With r2SCAN meta-GGA, we obtain for an In atom (neighbours O at 2.07, 2.07, 2.11, 2.12 and 2.32 Å; nearest metal Zn at 2.96 Å; 5.73 Å from the defect) at an O vacancy holding one H (charge 0; as H on metal; the missing O was bonded to 2 In and 2 Zn; nearest metals In at 2.1 Å, Zn at 2.4 Å, In at 2.4 Å, Zn at 2.6 Å and Ga at 4.1 Å) in low-density amorphous structure of InGaZnO4 at 5.24 grams per cubic centimetre (remark: a learned potential made the glass; this form is never the stable one in HSE06) a net s spin on the atom (in its PAW sphere) of 0.003 electrons, a net p spin on the atom (in its PAW sphere) of 0.001 electrons and a net d spin on the atom (in its PAW sphere) of 0.001 electrons.
With r²SCAN-D4//ωB97X-D3(BJ), we obtain for the gas-phase ion-pair formation e⁻ + RuCpMe(CO)2 → RuCpMe(CO)⁻ + CO⁺ + e⁻ (remark: not checked against measurements) a thermochemical threshold energy at 0 K of 14.80 eV.
With ωB97M-V//ωB97X-D3(BJ), we obtain for the gas-phase dissociation AlMeEt⁻ → AlMe + C2H5⁻ (remark: not checked against measurements) a dissociation energy at 0 K of 2.74 eV.
With LAK, we obtain for Ge3 La2 Li2 (Cmcm) (r²SCAN geometry, a < c < b setting) a product ρλ of resistivity and mean free path (constant mean free path, along a) of 61.7 ×10⁻¹⁶ Ω m², a product ρλ of resistivity and mean free path (constant mean free path, along b) of 177 ×10⁻¹⁶ Ω m², a product ρλ of resistivity and mean free path (constant mean free path, along c) of 60.7 ×10⁻¹⁶ Ω m² and a product ρλ of resistivity and mean free path (constant mean free path, from the conductivity's mean over directions) of 78.2 ×10⁻¹⁶ Ω m².
Calculations on Fe on Hf's site in monoclinic HfO2 (P21/c) (charge -1, 5 unpaired electrons, no free-carrier scattering, 1e20 defects/cm³) with PBEsol (partly with r²SCAN force constants) + T-matrix and Boltzmann transport (remark: the same calculation in r2SCAN missed its lab check on dopants that give free carriers; leaves out scattering by the defect's spin or reorientation; the host's anharmonic force constants fit less well than usual) yield a mean phonon-defect scattering rate from the mass change alone (1.5 THz) of 0.53 ns⁻¹, a mean phonon-defect scattering rate from the mass change alone (2 THz) of 1.7 ns⁻¹, a mean phonon-defect scattering rate from the mass change alone (3 THz) of 9.7 ns⁻¹, a mean phonon-defect scattering rate from the mass change alone (4 THz) of 34 ns⁻¹, a mean phonon-defect scattering rate from the mass change alone (6 THz) of 48 ns⁻¹ and a mean phonon-defect scattering rate from the mass change alone (8 THz) of 36 ns⁻¹.
With r²SCAN+rVV10, we obtain for a cubic MgO (100) slab model (rock salt, Fm-3m, 8 cation layers, no substrate) ((2×2) surface cell of 35 Å², 2 H2O adsorbed per side) (remark: not checked against measurements) an energy relative to the bulk rock salt (Fm-3m) phase and free H2O at 0 K of 73.3 meV per cation.
With DD-RSH-CAM, we obtain for a Ni_Si center in ordered Ge0.25Si0.75 (P-4m2) (ordered alloy, 4-fold Si-coordinated 1c site, mean host bond length 2.36 Å) (remark: less sure for a partly filled d or f shell; this method missed its lab check) a transition level above valence band (0/-1) of 0.12 eV and a transition level below conduction band (0/-1) of 0.78 eV.
With rev-vdW-DF2, we obtain for Si5 V6 (Ibam) a highest phonon frequency, without LO-TO splitting of 500 cm-1, a zero-point energy of 0.052 eV/atom and a vibrational entropy at 298 K per mole of formula units of 236.6 J/(mol K).
Calculations on an antiparallel bilayer of CdI2-type CaCl2 on InSe in AbbA CbA stacking (anion positions in capital letters, lowest plane first, strained to remove the lattice mismatch) with rev-vdW-DF2 (remark: not checked against measurements; sensitive to the choice of valence shells) yield an energy relative to AbbA BaC stacking of 3.77 meV per unit cell and an interlayer spacing between the facing atomic planes of 3.047 Å.
Calculations on dissociative electron capture by gaseous HNSi to give NH + Si⁻ (parent molecule: iminosilylene) with B2GP-PLYP-D3(BJ)//ωB97X-D3(BJ) (remark: not checked against measurements) yield a thermochemical threshold energy at 0 K of 5.21 eV.
Calculations on the V_N–H complex in vanadium(III) nitride (VN) (P-6m2) (6 V and 8 N around the hydrogen atom) with r2SCAN meta-GGA (remark: not checked against measurements) yield a binding energy of interstitial H to the vacancy (positive if they attract, without zero-point energy) of 0.96 eV and a binding energy of interstitial H to the vacancy (positive if they attract, with zero-point energy) of 1.09 eV.
Calculations on Cl adlayer on the mixed Al/Ru-terminated RuAl(110) surface (1.01 nm² of surface per periodic cell) with rev-vdW-DF2 (remark: a forced packing, past saturation) yield a work function (15.8 per nm²) of 6.17 eV and a mean Bader charge per adsorbate (15.8 per nm²) of -0.41 e.
With r2SCAN meta-GGA, we obtain for an O atom (bonded to 3 In and 1 Zn; 3.26 Å from the defect) at an O vacancy holding two H (charge +2; as one H on metal and a hydroxyl; the missing O was bonded to 3 In and 1 Zn; nearest metals In at 2.1 Å, In at 2.1 Å, In at 2.6 Å, Zn at 2.7 Å and In at 3.6 Å) in a-InGaZnO (In:Ga:Zn = 5:1:3) (remark: such values missed their lab check; a learned potential made the glass; includes a lasting rearrangement of the glass) a quadrupole coupling C_Q of ¹⁷O of -2.24 MHz and a field-gradient asymmetry η of 0.74.
Calculations on RuO3(OH) adsorbed at the Ru/Si-terminated (110) face of CsCl-type RuSi with RPBE//rev-vdW-DF2 (remark: the same calculation in rev-vdW-DF2 missed its lab check) yield a formation energy (against Ru(s), H2O(g) and H2(g)) of 2.17 eV.
Calculations on adsorbed CC(C)O on Mo(110) with RPBE//rev-vdW-DF2 (remark: the same calculation in rev-vdW-DF2 missed its lab check; some starts fell apart, so it may be short-lived) yield a formation energy (against CH4(g), H2O(g) and H2(g)) of 4.80 eV.
Calculations on the reaction BH3(g) → BH2* + H* (dissociative adsorption) at the two atoms of one dimer (bare Si and bare Si) on clean Si(001)-(2×1) surface, εxx = εyy = −3.0% (cell cross-section 2.22 nm² parallel to the surface) with rev-vdW-DF2//r²SCAN+rVV10 (remark: r2SCAN+rVV10 missed its lab check on barriers) yield an activation barrier (from the adsorbed state) of 0.07 eV, a transition-state energy (relative to the separated reactants) of -1.82 eV and a reverse barrier of 0.04 eV.